Calculated properties

cubic BN [F-43m], B_N center, charge +3, spin 1/2, about C1 symmetry, nucleus: B with 4 N at 1.53 to 1.61 Å, 2.32 Å from the atom with the most spin
functional: PBEsol on HSE06 geometries
remark: this charge is never the stable one
¹¹B isotropic HFCC: 13.8 MHz
¹¹B anisotropic hyperfine constant b (A∥ = a + 2b): 1.39 MHz
nuclear quadrupole coupling constant of ¹¹B: 1.09 MHz
spin density integrated over the atom's Voronoi cell: 0.011 electrons

4H-SiC, B_C–Ge_Si, 4H polytype, charge +1, spin 1, on the hexagonal site of Si and the quasi-cubic site of C, about C1 symmetry, nucleus: B with 3 Si at 1.93 to 2.00 Å and 1 Ge at 2.04 Å, part of the defect and with the most spin
functional: PBEsol on HSE06 geometries
remark: the ground state is unsure
¹¹B isotropic HFCC: 8.16 MHz
¹¹B anisotropic hyperfine constant b (A∥ = a + 2b): -6.86 MHz
nuclear quadrupole coupling constant of ¹¹B: -1.44 MHz
spin density integrated over the atom's Voronoi cell: 0.393 electrons